Computed values

formula & symmetry & case & theory & remark & result \\
\hline
BiSbSeTe₂ & P2/m & uniaxial strain ∥ [010]: -0.75% & LDA & - & volume per atom 30 Å³/atom \\
Ta₂VSiC₄ & P3m1 & - & MACE-MPA-0 (machine-learned potential) & - & G_Hill 53.89 GPa; Young's modulus E in the Hill approximation 147.8 GPa; C11 286.2 GPa; C12 152.2 GPa; C13 142.2 GPa; C33 281.0 GPa \\
RuIrGe₂ & Pmc2₁ & - & HSE & - & computed energy gap 0.0 eV \\
Au₂ZnSiS₄ & Pmn2₁ & (001) plane strained biaxially by -3.6%, remaining dimensions unchanged & GGA-PBEsol & - & energy relative to the unstrained structure 20.01 meV per atom; average in-plane normal stress (+ tensile, − compressive) -5.313 GPa \\
Cd₄Sn₂SeTe₅ & P3m1 & - & GGA-PBEsol & - & density of states N(E) averaged over approximately E_F ± 0.4 eV 0.207 states/eV per atom \\
BiSc₃S₂Te₄ & R3m & - & r2SCAN+D3(BJ) & - & ΔH_f -1.3 eV atom⁻¹ \\
Cd₅AuAg₂ & Immm & - & r²SCAN & - & density of states N(E) averaged over approximately E_F ± 0.4 eV 0.244 states/eV per atom; largest normal-mode wavenumber at the simulation cell's Brillouin-zone center 160.6 cm^-1 \\
TiHfGaAl & Pmmm & fixed TiNbGaAl cell & MACE-MPA-0 (machine-learned potential) & without LO-TO splitting & maximum zone-center phonon frequency (no LO-TO splitting) 295 cm^-1 \\